Calculations on K2NaZnF6 in Fm-3m with PET-MAD-S 1.6 (machine-learned potential) yield a lowest zone-center optical phonon frequency (negative if imaginary) of 22.70 1/cm. Calculations on Hg_Al (next to 6 Al and 6 Co) in Co3CuAl3 in R3m (Hg doping level: 16.7%) with PBEsol+DMFT yield a max. long-lived d moment (PM state) of 1.131 Bohr magnetons and a largest instantaneous d-shell magnetic moment of 1.714 Bohr magnetons. With r2SCAN+rVV10, we obtain for Cd_Ga in Sc3Rh4Ga in R-3m (1 of 4 replaced) a density of states within about 0.4 eV of the Fermi energy of 0.280 states/eV per atom. With LAK, we obtain for Mg6SeSTe4 in Cm (remark: doubtful: it includes the strain energy of another functional's geometry) an energy of mixing ΔE_mix (reference states: Mg3STe2 and Mg3SeTe2, both in space group Imm2) of 0.528 meV per atom. Calculations on LaIn2Sn in P4/mmm with HSEsol yield a density of states within about 0.4 eV of the Fermi energy of 0.409 states/eV per atom. Calculations on a (110) slab of NiAl4 in I4/mmm (7.8 Å thick layer) with DFT-PBEsol (remark: doubtful) yield a density of states within about 0.2 eV of the Fermi energy of 0.570 states/eV per atom. Calculations on Nb_Si (site 2 of 5) in 15R-SiC (1 of 20 replaced) with DFT-HSE06 yield a computed width of the largest electronic gap close to E_F of 2.261 eV, a computed E_gap (HOMO-LUMO) of 0.000 eV, a total spin magnetic moment of the cell of 0.999 Bohr magnetons and a largest atomic spin magnetic moment of 0.629 Bohr magnetons. Experiment gives undoped SiC (15R, R3m) a band gap of 3.0 eV (indirect). Calculations on CoNi3Cu4 in Cmm2 with optPBE-vdW yield a density of states within about 0.4 eV of the Fermi energy of 1.097 states/eV per atom, a spin polarization around the Fermi energy of -48.58 % and a largest atomic spin magnetic moment of 1.534 Bohr magnetons. Calculations on a (001) slab of monoclinic GeO2 in P2_1/c (7.0 Å thick layer) with DFT-r2SCAN yield an electron affinity χ of 5.2 eV. Calculations on a sheet of CdAt2 in R-3m (2 layers) with MGGAC yield a computed band-gap energy of 2.7 eV. With DFT-PBEsol, we obtain for Zr2TaSi2 in P4/mbm a second-order elastic constant C33 of 241.8 GPa, a second-order elastic constant C44 of 134.6 GPa, a ν_H of 0.223, a longitudinal sound speed in the polycrystalline material of 6.306 km/s, a polycrystalline transverse sound velocity of 3.767 km/s and a Θ_D (elastic) of 480.4 K. Calculations on Ta_Ca (8-fold site) in Ca3Ir2Si4 in C2/m (1 of 9 replaced) with AM05 yield a density of states within about 0.4 eV of the Fermi energy of 0.434 states/eV per atom. Calculations on Ti_Cr in CrN in I4/mmm (1 of 16 replaced) with M11 (remark: doubtful: the moment doesn't fit the electron count, so bands are partly filled on this k-mesh) yield a computed width of the largest electronic gap close to E_F of 1.780 eV, a computed E_gap (HOMO-LUMO) of 0.000 eV, a total spin magnetic moment of the cell of 3 Bohr magnetons and a largest atomic spin magnetic moment of 2.961 Bohr magnetons. With PET-OMAD-S+D3(BJ) (machine-learned potential), we obtain for AgLiCdSiSe4 in I-4 a bulk elastic modulus of 50 GPa. Calculations on a (11-20) slab of In4P3As in R3m (6.3 Å thick layer) with PBEsol+D3(BJ) yield an electron affinity χ of 4.5 eV. With WC, we obtain for W_V in wolframite-type InVO4 (1 of 4 replaced) a total spin magnetic moment of the cell of 1.001 Bohr magnetons and a largest atomic spin magnetic moment of 0.360 Bohr magnetons. With HSE03, we obtain for a (010) slab of Cu2CdGeS3Se in Cm (7.8 Å thick layer) a computed band-gap energy of 2.2 eV. With HISS, we obtain for MgZrSc5Sn in Amm2 a density of states within about 0.4 eV of the Fermi energy of 0.921 states/eV per atom and an energy of mixing ΔE_mix (reference states: MgZr6Sn and MgSc6Sn, both in space group P-6m2) of 14.62 meV per atom. With DFT-r2SCAN, we obtain for Na_Sr in SrCa2Cu2 in P4/mbm (1 of 6 replaced) a lattice parameter a of 7.924 Å, a unit-cell edge length c of 4.382 Å, a ⟨d_NN⟩ (dopant site, 4-fold coordination) of 3.244 Å and a relative change in mean atomic volume of -1.603 %. With r2SCAN+SOC, we obtain for Zn substituting for Cu in V2PdCu in P4/mmm (1 in 8) a density of states within about 0.4 eV of the Fermi energy of 0.958 states/eV per atom. With DFT-HSE06, we obtain for the (100) surface of ScHfIr2 in I4/mmm (8.8 Å film) a workfunction of 4.3 eV. Calculations on WRhPt in Imm2 with DFT-PBEsol yield a bulk elastic modulus of 320 GPa. Calculations on NaTbSe2 in R-3m with MACE-MPA-0 (machine-learned potential) yield an average volume per atom of 26 Å³ per atom. Calculations on In_Mg (site 2 of 3) in BaMg6Ag2 in P4/mmm (In doping level: 4.17%) with r2SCAN+SOC yield a density of states within about 0.4 eV of the Fermi energy of 0.465 states/eV per atom.